Computed values

| Compound | Symmetry | System | experimental value | Functional | Remark | Result |
|---|---|---|---|---|---|---|
| Sc5SiSb4 | Cmcm | (111) surface | - | DFT-r2SCAN | - | work function 4.2 eV |
| RbMgBO3 | P21/c | - | - | DFT-r2SCAN | - | formation energy -2.6 eV per atom |
| Cd4ZnS5 | P3m1 | - | - | r2SCAN+rVV10 | - | calculated band gap 1.6 eV |
| RbF | P63/mmc | no spin | RbF (NaCl structure, Fm-3m): density 3.8665 g/cm³, cohesive energy 3.54 eV per atom | DFT-r2SCAN | - | density 3.91 g/cm³; cohesive energy 3.65 eV/atom |
| CaYAlTiO6 | P-1 | - | - | DFT-r2SCAN | - | bulk modulus 203 GPa |
| Cs2SnSe3 | C2/m | - | - | DFT-HSE06 | - | calculated band gap 2.8 eV |
| In16SnSe7S16 | Cmm2 | (111) surface | - | DFT-r2SCAN | perhaps lowered by a distortion | surface energy 0.3 J/m² |
| Sr3HgSnS4F4 | C2221 | (100) surface | - | DFT-r2SCAN | - | ionization energy 6.2 eV |
| KPt2ZnGa2 | P4/nmm | - | - | a learned potential, on slabs that it relaxed and DFT didn't | - | mean surface energy of the equilibrium shape, from slabs that a learned potential relaxed and DFT didn't 0.41 J/m²; share of the equilibrium shape on its main form of face, from slabs that a learned potential relaxed and DFT didn't 70 %; flatness of the equilibrium shape, from slabs that a learned potential relaxed and DFT didn't 4.37; elongation of the equilibrium shape, from slabs that a learned potential relaxed and DFT didn't 1; sphericity of the equilibrium shape, from slabs that a learned potential relaxed and DFT didn't 0.65 |
| Heusler Ru2TiSn | - | - | - | DFT-r2SCAN | - | magnetic moment 0.0 μB per atom |
| Ti2AgC | P63/mmc | - | - | DFT-r2SCAN | - | calculated band gap 0.0 eV |
| Ba3P2Te6 | R-3c | - | - | DFT-r2SCAN | - | volume 40 Å³ per atom |